Calculated properties

Pd2Al3 (P-3m1), free-standing 0.49 nm diameter [2-1-10] nanowire, 5-atom Al3Pd2 repeat unit by r2SCAN (remark: partly reconstructed from the ideal cut) -> average change in bond distances from the unrelaxed bulk cut to the optimized geometry -1.9 %, largest center-to-center distance between atoms across the nanowire 3.6 Å